First-principles data

Crystal & Space group & Functional & Result \\
\hline
Al$_{2}$RhSc$_{3}$ & P4/mmm & r²SCAN & interband ε2 (3 eV) 12; interband ε2 (5 eV) 7.9 \\
CaYZn$_{2}$ & Fm$\bar{3}$m & r²SCAN & interband ε2 (3 eV) 12; interband ε2 (5 eV) 5.6 \\
Ag$_{3}$Te$_{2}$ & P$\bar{4}$2$_{1}$m & r2SCAN+rVV10 & interband ε2 (0.5 eV) 15; interband ε2 (0.75 eV) 21; interband ε2 (1 eV) 13; interband ε2 (1.25 eV) 10; interband ε2 (1.5 eV) 6.4; interband ε2 (2 eV) 3.1 \\
AgCa$_{5}$Pt$_{2}$ & I4/mcm & r²SCAN & interband ε2 (3 eV) 5.3; interband ε2 (5 eV) 3.6 \\
In$_{8}$Mg$_{3}$ & C2/m & r²SCAN & interband ε2 (3 eV) 4.4; interband ε2 (5 eV) 0.86 \\
ScNbCo2 & P4/mmm & r²SCAN & interband ε2 (3 eV) 21; interband ε2 (5 eV) 9.2 \\
ZrCuAgAl & F-43m & r²SCAN & interband ε2 (0.5 eV) 0.97; interband ε2 (0.75 eV) 5.0; interband ε2 (1 eV) 11; interband ε2 (1.25 eV) 16; interband ε2 (1.5 eV) 20; interband ε2 (2 eV) 14 \\
GaNSc$_{2}$V & P4/mmm & r²SCAN & interband ε2 (0.5 eV) 12; interband ε2 (0.75 eV) 22; interband ε2 (1 eV) 26; interband ε2 (1.25 eV) 20; interband ε2 (1.5 eV) 13; interband ε2 (2 eV) 24 \\
Mg3Pd5 & Cmmm & r²SCAN & interband ε2 (3 eV) 9.1; interband ε2 (5 eV) 4.3 \\
AgAl$_{2}$ & Pmmn & r²SCAN & interband ε2 (3 eV) 12; interband ε2 (5 eV) 2.7 \\
YZn11Ga & C2/m & r²SCAN & interband ε2 (3 eV) 18; interband ε2 (5 eV) 4.4 \\
Ca$_{6}$O$_{8}$Ta & Fm$\bar{3}$m & r²SCAN & interband ε2 (0.5 eV) 0.43; interband ε2 (0.75 eV) 0.45; interband ε2 (1 eV) 0.68; interband ε2 (1.25 eV) 0.74; interband ε2 (1.5 eV) 1.1; interband ε2 (2 eV) 0.01 \\
BaAg6Sn4 & P-6m2 & r²SCAN & interband ε2 (0.5 eV) 104; interband ε2 (0.75 eV) 75; interband ε2 (1 eV) 49; interband ε2 (1.25 eV) 33; interband ε2 (1.5 eV) 19; interband ε2 (2 eV) 12 \\
Ag$_{5}$F$_{4}$S & I4/m & r²SCAN & interband ε2 (3 eV) 1.5; interband ε2 (5 eV) 3.0 \\
Ge$_{2}$Nb$_{3}$Ru$_{3}$Si & P31m & r²SCAN & interband ε2 (3 eV) 20; interband ε2 (5 eV) 10 \\
AsS$_{2}$Y$_{3}$ & Immm & r²SCAN & interband ε2 (3 eV) 3.1; interband ε2 (5 eV) 6.5 \\